Computed values

| formula | space group | case | theory | remark | result |
|---|---|---|---|---|---|
| PtSi | Pnma | MnP-type cell with c > a > b, [010] shear loading on (101), otherwise stress-free | r2SCAN | in r2SCAN the structure is unstable, or nearly so, even before it's strained | τ_true(γ = 1.4%) 0.94 GPa; τ_true(γ = 3.5%) 2.29 GPa; τ_true(γ = 7%) 4.24 GPa; τ_true(γ = 10.5%) 5.68 GPa; τ_true(γ = 12.2%) 6.16 GPa; τ_true(γ = 14%) 6.41 GPa |
| TiAl3 | I4/mmm | tI8 D0₂₂, shear loading on (001) toward [110], all other stresses relaxed | RPBE | past the first instability in r2SCAN | τ_true(γ = 21%) 14.0 GPa; τ_true(γ = 22.7%) 14.2 GPa; τ_true(γ = 24.5%) 14.0 GPa; τ_true(γ = 28%) 13.1 GPa |
| CoSi | P213 | B20 structure, in shear on (001) along [100], other stresses relaxed | PBEsol | - | τ_true(γ = 18.5%) 18.0 GPa; τ_true(γ = 19.2%) 17.9 GPa; τ_true(γ = 20.1%) 17.3 GPa; τ_true(γ = 21%) 16.2 GPa |
| ZnS | F-43m | in shear on (111) along [11-2], other stresses relaxed | RPBE | - | τ_true(γ = 21%) 3.62 GPa; τ_true(γ = 24.5%) 3.96 GPa; τ_true(γ = 28%) 4.27 GPa; τ_true(γ = 31.5%) 4.53 GPa; τ_true(γ = 35%) 4.78 GPa; τ_true(γ = 38.5%) 5.01 GPa |
| Ru2Al3 | I4/mmm | Os2Al3-type structure, in shear on (010) along [100], other stresses relaxed | PBEsol | - | τ_true(γ = 1.4%) 1.87 GPa; τ_true(γ = 3.5%) 4.65 GPa; τ_true(γ = 7%) 9.05 GPa; τ_true(γ = 10.5%) 13.0 GPa; τ_true(γ = 14%) 16.4 GPa; τ_true(γ = 17.5%) 19.4 GPa |
| IrSi | Pnma | MnP-type structure, axes b < a < c, in shear on (100) along [010], other stresses relaxed | PBEsol | - | τ_true(γ = 21%) 11.2 GPa; τ_true(γ = 24.5%) 11.2 GPa; τ_true(γ = 28%) 9.90 GPa |
| TiAl | P4/mmm | L1₀ structure, shear on the (111) plane in the [11-2] direction, all other stress components relaxed | r2SCAN | run without spin, though a magnetic state lies lower at the highest stress; past the first instability in r2SCAN | τ_true(γ = 14%) 5.07 GPa; τ_true(γ = 17.5%) 5.65 GPa; τ_true(γ = 21%) 5.85 GPa; τ_true(γ = 22.8%) 5.72 GPa; τ_true(γ = 24.5%) 5.40 GPa |
| ZnTe | F-43m | in shear on (111) along [11-2], other stresses relaxed | r2SCAN | - | τ_true(γ = 1.4%) 0.27 GPa; τ_true(γ = 3.5%) 0.65 GPa; τ_true(γ = 7%) 1.22 GPa; τ_true(γ = 10.5%) 1.72 GPa; τ_true(γ = 14%) 2.12 GPa; τ_true(γ = 17.5%) 2.45 GPa |
| ZrC | Fm-3m | fully relaxed (001)[110] shear deformation | PBEsol | - | τ_true(γ = 21%) 26.0 GPa; τ_true(γ = 24.5%) 27.3 GPa; τ_true(γ = 28%) 27.5 GPa; τ_true(γ = 31.5%) 26.7 GPa |
| TaC | Fm-3m | in shear on (110) along [1-10], other stresses relaxed | r2SCAN | - | τ_true(γ = 1.4%) 4.65 GPa; τ_true(γ = 3.5%) 11.0 GPa; τ_true(γ = 7%) 20.4 GPa |
| SnO2 | P42/mnm | rutile-type, [001] shear of (010) planes, otherwise stress-free | r2SCAN | - | τ_true(γ = 1.4%) 1.39 GPa; τ_true(γ = 3.5%) 3.46 GPa; τ_true(γ = 7%) 6.79 GPa; τ_true(γ = 10.5%) 9.90 GPa; τ_true(γ = 14%) 12.7 GPa; τ_true(γ = 17.5%) 15.1 GPa |
| PtAl2 | Fm-3m | fluorite-type structure, at 2 GPa hydrostatic tension, shear on (001) along [110] with other stresses relaxed, stress and strain relative to the dilated state | RPBE | past the first instability in r2SCAN | τ_true(γ = 35%) 10.8 GPa; τ_true(γ = 38.5%) 12.2 GPa; τ_true(γ = 40.2%) 12.7 GPa; τ_true(γ = 42%) 12.7 GPa; τ_true(γ = 43.8%) 12.3 GPa; τ_true(γ = 45.5%) 11.5 GPa |
| CoAl | Pm-3m | (110)[001] shear at a constant hydrostatic pressure of 8 GPa, other stress components relaxed, stress and strain relative to the hydrostatic state | PBEsol | - | τ_true(γ = 1.4%) 2.39 GPa; τ_true(γ = 3.5%) 5.92 GPa; τ_true(γ = 7%) 11.4 GPa; τ_true(γ = 10.5%) 16.3 GPa; τ_true(γ = 14%) 20.2 GPa; τ_true(γ = 17.5%) 23.1 GPa |
| TaAl3 | I4/mmm | D022 structure, under a constant hydrostatic pressure of 8 GPa, in shear on (001) along [010], other stresses relaxed, stress and strain counted from the hydrostatic state | RPBE | - | τ_true(γ = 21%) 18.5 GPa |
| AlP | F-43m | fully relaxed (111)[-1-12] shear deformation | r2SCAN | past the first instability in r2SCAN | τ_true(γ = 28%) 14.4 GPa; τ_true(γ = 31.5%) 15.4 GPa; τ_true(γ = 32.9%) 15.5 GPa; τ_true(γ = 35%) 15.3 GPa; τ_true(γ = 38.5%) 13.9 GPa |
| LiF | Fm-3m | fully relaxed (110)[1-10] shear deformation | RPBE | past the first instability in r2SCAN | τ_true(γ = 28%) 2.89 GPa |
| HfN | Fm-3m | fully relaxed (110)[1-10] shear deformation | RPBE | past the first instability in r2SCAN | τ_true(γ = 10.5%) 20.0 GPa; τ_true(γ = 12.2%) 21.5 GPa; τ_true(γ = 14%) 22.0 GPa; τ_true(γ = 15.6%) 22.2 GPa; τ_true(γ = 17.5%) 21.9 GPa; τ_true(γ = 21%) 20.8 GPa |
| VN | Fm-3m | fully relaxed (001)[110] shear deformation | PBEsol | in r2SCAN the structure is unstable, or nearly so, even before it's strained | τ_true(γ = 1.4%) 1.99 GPa; τ_true(γ = 3.5%) 4.82 GPa; τ_true(γ = 7%) 9.18 GPa; τ_true(γ = 10.5%) 12.9 GPa; τ_true(γ = 14%) 15.6 GPa; τ_true(γ = 17.5%) 17.9 GPa |
| Ga2O3 | R-3c | corundum prototype, shear system (0001)[1-100], all other strains free to relax | RPBE | - | τ_true(γ = 1.4%) 0.84 GPa; τ_true(γ = 3.5%) 2.05 GPa; τ_true(γ = 7%) 3.84 GPa; τ_true(γ = 10.5%) 5.16 GPa; τ_true(γ = 14%) 5.82 GPa; τ_true(γ = 17.5%) 5.89 GPa |
| CeO2 | Fm-3m | fluorite-type structure, in shear on (001) along [100], other stresses relaxed | r2SCAN | - | τ_true(γ = 21%) 11.3 GPa; τ_true(γ = 24.5%) 12.9 GPa |
| BP | F-43m | in shear on (111) along [11-2], other stresses relaxed | PBEsol | - | τ_true(γ = 21%) 20.1 GPa; τ_true(γ = 24.5%) 21.5 GPa; τ_true(γ = 28%) 22.4 GPa; τ_true(γ = 31.5%) 23.3 GPa; τ_true(γ = 35%) 23.8 GPa; τ_true(γ = 38.5%) 24.8 GPa |
| NiAl | Pm-3m | (110)[001] shear at a constant hydrostatic pressure of 4 GPa, other stress components relaxed, stress and strain relative to the hydrostatic state | RPBE | - | τ_true(γ = 1.4%) 1.66 GPa; τ_true(γ = 3.5%) 4.13 GPa; τ_true(γ = 7%) 8.02 GPa; τ_true(γ = 10.5%) 11.3 GPa; τ_true(γ = 14%) 13.8 GPa; τ_true(γ = 17.5%) 15.4 GPa |
| Ni2Si | Pnma | Co2Si-type cell with c > a > b, [100] shear loading on (010), otherwise stress-free | PBEsol | - | τ_true(γ = 1.4%) 1.06 GPa; τ_true(γ = 3.5%) 2.55 GPa; τ_true(γ = 7%) 4.62 GPa; τ_true(γ = 10.5%) 5.84 GPa; τ_true(γ = 14%) 6.15 GPa; τ_true(γ = 17.5%) 6.32 GPa |
| GaAs | F-43m | ordered substitutional alloy with Si occupying 1/8 of the Ga sites, F-43m Ga7SiAs8 cell, zero net charge, (111)[11-2] shear deformation with all other strains free to relax | RPBE | - | τ_true(γ = 21%) 3.43 GPa; τ_true(γ = 24.5%) 3.82 GPa; τ_true(γ = 28%) 4.13 GPa; τ_true(γ = 31.5%) 4.35 GPa; τ_true(γ = 35%) 4.50 GPa; τ_true(γ = 38.5%) 4.55 GPa |